First-principles data

reaction Ru(acac)2(CO)2* + O* → Ru(acac)(CO)2* + CH3C(O)2CHC(CH3)O* on Ru(10-15), acac: acetylacetonate by harmonic transition-state theory on optB88-vdW//rev-vdW-DF2 (remark: the same calculation in rev-vdW-DF2 missed its lab check on barriers; a much lower path may exist; DFT didn't follow the whole path) → log10 of the forward rate constant in site⁻¹ s⁻¹ at 200 °C and unit coverages -2.0, log10 of the forward rate constant in site⁻¹ s⁻¹ at 300 °C and unit coverages 0.6, log10 of the forward rate constant in site⁻¹ s⁻¹ at 400 °C and unit coverages 2.4, log10 of the reverse rate coefficient in s⁻¹ per surface site at 300 °C, for unit coverages of the reacting species -14.8
the reaction CH3CHCHC* → CH2CHCHC* + H* on Ir(211) by harmonic transition-state theory on optB88-vdW//rev-vdW-DF2 (remark: the same calculation in rev-vdW-DF2 missed its lab check on barriers) → log10 of the forward rate coefficient in s⁻¹ at 200 °C 7.0, log10 of the forward rate coefficient in s⁻¹ at 300 °C 7.9, log10 of the forward rate coefficient in s⁻¹ at 400 °C 8.6, log10 of the reverse rate coefficient in s⁻¹ per surface site at 300 °C, for unit coverages of the reacting species 2.7